Computed values

[MS2] Pd6AuSn (P-6m2) (remark: doubtful: it includes the strain energy of another functional's geometry): formation enthalpy = -0.29 eV/atom
[PET-OMAD-S (machine-learned potential)] Li₃Ba₂NbN₄ (C2/c): formation enthalpy = -0.90 eV/atom
[r²SCAN] Mg₂Pd₃Zn₄ (C2/m): formation enthalpy = -0.48 eV/atom
[rSCAN] Zn₂HgBiI₃ (Pm) (remark: doubtful: it includes the strain energy of another functional's geometry): formation enthalpy = -0.43 eV/atom
[GGA-PBEsol] CaMgGa₂ (Fm3̄m): formation enthalpy = -0.34 eV/atom
[r2SCAN+D3(BJ)-ATM] BaZnAl₂ (R3̄m): formation enthalpy = -0.19 eV/atom
[LDA] MgTiN2 (R-3m) (remark: doubtful: it includes the strain energy of another functional's geometry): formation enthalpy = -1.71 eV/atom
[HSE06] Cs2TiClBr5 (I4mm): formation enthalpy = -1.78 eV/atom
[r²SCAN] GaGeSb (R3̄m): formation enthalpy = -0.06 eV/atom
[GGA-PBEsol] LiC6 (P6/mmm): formation enthalpy = -0.05 eV/atom
[GGA-PBEsol] GaNbO₄ (I4₁md): formation enthalpy = -2.34 eV/atom
[optB86b-vdW] ordered Ta₀.₂₅Nb₀.₇₅W (Pmmm) (remark: doubtful: it includes the strain energy of another functional's geometry): formation enthalpy = -0.05 eV/atom
[LDA] WRuO4 (Cmmm) (remark: doubtful: it includes the strain energy of another functional's geometry): formation enthalpy = -1.87 eV/atom
[MACE-MPA-0 (machine-learned potential)] MnNi₄Si₆ (I4̄2m): formation enthalpy = -0.27 eV/atom
[optPBE-vdW] Zr₃Co₂Cu (P4/mmm) (remark: doubtful: it includes the strain energy of another functional's geometry): formation enthalpy = -0.27 eV/atom
[GGA-PBEsol] LaRhP (I4₁md): formation enthalpy = -1.29 eV/atom
[r2SCAN+SOC] YScTe (P4/nmm) (remark: doubtful: it includes the strain energy of another functional's geometry): formation enthalpy = -1.02 eV/atom
[r2SCAN+D4] Ba₄Ca₅Se₃Te₆ (C2) (remark: doubtful: it includes the strain energy of another functional's geometry): formation enthalpy = -2.05 eV/atom
[HSE06] InSbGeTe₄ (R3m) (remark: doubtful: it includes the strain energy of another functional's geometry): formation enthalpy = -0.18 eV/atom
[LDA] Sc₈C₂N₃ (C2/m) (remark: doubtful: it includes the strain energy of another functional's geometry): formation enthalpy = -1.43 eV/atom
[PET-OMat-S (machine-learned potential)] ZrTi₂WC₄ (C2/m): formation enthalpy = -0.67 eV/atom
[BEEF-vdW] SrMgAgSn₂ (I4̄m2) (remark: doubtful: it includes the strain energy of another functional's geometry): formation enthalpy = -0.37 eV/atom
[LDA] TaPdNiTe3 (P21/m), sheet, 1 layer (remark: doubtful: it includes the strain energy of another functional's geometry): formation enthalpy = -0.23 eV/atom
[GGA-PBEsol] CdTiN₂ (Pna2₁): formation enthalpy = -0.77 eV/atom